rubidium potassium tin oxide RbKSn2O3 (R-3m) by PBEsol => mean atomic volume 22.0 Å³ per atom